Computed values

Compound	System	Method	Remark	Initial-state ΔBE(O 1s) vs. the O mean in the defect-free film [eV]	Initial-state O 1s core-level binding energy shift relative to the same atom in the defect-free structure [eV]
amorphous InGaZnO4 of low density (5.24 g/cm³)	O atom (bonded to 2 Ga and 1 Zn; 3.43 Å from the defect) at interstitial H (charge -1; as a hydroxyl; nearest metals Ga at 2.4 Å, Zn at 2.5 Å, Ga at 2.6 Å, Zn at 2.6 Å and Zn at 3.0 Å)	DFT-r2SCAN	not checked against measurements; a learned potential made the glass; metals trap two of the electrons, and in HSE06 such forms are almost never as stable as charge +1; includes a lasting rearrangement of the glass; without the cell's charged background, about 0.2 eV higher per unit of positive charge; with the core hole its sign may differ	-0.58	0.03